First-principles data

Sn_i in amorphous La$_{2}$O$_{3}$, lowest-energy site per supercell, averaged over supercells by r2SCAN+rVV10 on r2SCAN geometries (remark: not checked against measurements; a learned potential made the glass) → (4+/2+) transition level above the valence band 1.32 eV, (2+/0) transition level above the valence band 2.90 eV